DFT results

DFT-PBEsol run on ordered LaCd0.5Zn0.5AsO (P-4m2, #115), As_Zn^{0}, 32 atoms per supercell (remark: doubtful: the moment doesn't fit the electron count, so bands are partly filled on this k-mesh) finished: total spin magnetic moment of the cell = 0.778 μB, highest spin moment of any atom = 0.186 μB
DFT-HSE06 run on ordered K0.5Na0.5RuO3 (C2/c, #15), Ba_K, 1-in-4 replacement (remark: not the ground state; doubtful: two programs disagree under PBEsol) finished: total spin magnetic moment of the cell = 7 μB
DFT-r2SCAN run on HZn2BO4 (P2_1, #4), Va_B^{0}, 32 atoms per supercell finished: total spin magnetic moment of the cell = 1 μB, highest spin moment of any atom = 0.751 μB
MS1 run on tetragonal SrMoO4, H_O, 12.5% H doping finished: total spin magnetic moment of the cell = 1 μB
AK13 run on Na2ScCrO4 (P2/m, #10), Va_O^{0} (3-fold site), 32 atoms per supercell finished: total spin magnetic moment of the cell = 12 μB, highest spin moment of any atom = 3.155 μB
DFT (LDA) run on Ga3Al2N4P (Cm, #8), Va_Ga^{0} (site 3 of 3), 30 atoms per supercell (remark: doubtful: the moment doesn't fit the electron count, so bands are partly filled on this k-mesh) finished: total spin magnetic moment of the cell = 0.886 μB, highest spin moment of any atom = 0.418 μB
DFT (LDA) run on Ca4Al6O13 (I-43m), P substituting for O (3-fold site), 1 in 26 finished: total spin magnetic moment of the cell = 1 μB, highest spin moment of any atom = 0.838 μB
r2SCAN+rVV10 run on Co7Ga (Fm-3m, #225), Ge_Ga, 1-in-4 replacement (remark: doubtful) finished: total spin magnetic moment of the cell = 47.05 μB
r2SCAN+rVV10 run on InAlPSb (Pmm2), Cd substituting for In (site 3 of 3), 1 in 6 (remark: doubtful) finished: total spin magnetic moment of the cell = 0.314 μB, highest spin moment of any atom = 0.056 μB
DFT-PBEsol run on ordered In0.125Ga0.75Al0.125N (P3m1, #156), Va_Ga^{0} (site 1 of 6), 48 atoms per supercell (remark: doubtful: the moment doesn't fit the electron count, so bands are partly filled on this k-mesh) finished: total spin magnetic moment of the cell = 2.36 μB, highest spin moment of any atom = 0.570 μB
vdW-DF-cx run on wolframite-type MgWO4 (P2/c), Sb substituting for W, 1 in 4 finished: total spin magnetic moment of the cell = 1 μB, highest spin moment of any atom = 0.284 μB
DFT-PBEsol run on YSc2Al3N6 (P-3m1), C substituting for N (next to 6 Al), 1 in 24 finished: total spin magnetic moment of the cell = 0.955 μB
DFT-r2SCAN run on BeZn3S2Se2 (Cmm2), neutral Be vacancy, 32-atom cell (remark: doubtful: the moment doesn't fit the electron count, so bands are partly filled on this k-mesh) finished: total spin magnetic moment of the cell = 0.889 μB, highest spin moment of any atom = 0.158 μB
DFT-PBEsol run on monoclinic WO3 (P2_1/c, #14), Zr_W (site 2 of 2), 1-in-8 replacement (remark: doubtful: the moment doesn't fit the electron count, so bands are partly filled on this k-mesh) finished: total spin magnetic moment of the cell = 1.333 μB, highest spin moment of any atom = 0.119 μB
DFT-PBEsol run on BaLa2PdO5 (P4/mbm, #127), Cl_O (6-fold site), 1-in-20 replacement finished: total spin magnetic moment of the cell = 1 μB, highest spin moment of any atom = 0.552 μB
DFT-PBEsol run on MgCd3Se2Te2 (Cmm2), Bi substituting for Te, 1 in 8 (remark: doubtful: the moment doesn't fit the electron count, so bands are partly filled on this k-mesh) finished: total spin magnetic moment of the cell = 0.557 μB, highest spin moment of any atom = 0.128 μB
DFT-PBEsol run on K2NaGaI4 (P2/m, #10), Ga_I^{0} (next to 2 Ga, 3 K and 1 Na), 32 atoms per supercell finished: total spin magnetic moment of the cell = 2 μB, highest spin moment of any atom = 0.433 μB
DFT-PBEsol run on ordered Ba0.25Sr0.75ZrO3 (Pm, #6), Va_Sr^{0} (site 1 of 3), 40 atoms per supercell finished: total spin magnetic moment of the cell = 2 μB, highest spin moment of any atom = 0.160 μB
DFT (LDA) run on Mg2SiO4 (P-3m1, #164), Ir_Mg (site 1 of 2), 1-in-12 replacement finished: total spin magnetic moment of the cell = 1 μB, highest spin moment of any atom = 0.761 μB
MS1 run on BaTeO4 (P21/c), P substituting for O (site 2 of 4), 1 in 32 finished: total spin magnetic moment of the cell = 1.002 μB, highest spin moment of any atom = 0.373 μB
DFT-r2SCAN run on beta-ZnB4O7, Ge_B (site 1 of 2), 1-in-16 replacement finished: total spin magnetic moment of the cell = 1 μB, highest spin moment of any atom = 0.371 μB
rVV10 run on WMo2Se2Te4 (P-6m2, #187), H_i^{0}, 36 atoms per supercell (remark: doubtful) finished: total spin magnetic moment of the cell = 0.183 μB, highest spin moment of any atom = 0.064 μB
DFT (LDA) run on ordered Mg0.25Cd0.5Zn0.25Se (P3m1, #156), Bi_Se (next to 3 Mg and 1 Zn), 1-in-16 replacement (remark: doubtful: the moment doesn't fit the electron count, so bands are partly filled on this k-mesh) finished: total spin magnetic moment of the cell = 0.775 μB, highest spin moment of any atom = 0.183 μB
optB88-vdW run on H2NiC2N4 (Pnnm, #58), Sb_Ni, 1-in-4 replacement finished: total spin magnetic moment of the cell = 4.999 μB, highest spin moment of any atom = 1.376 μB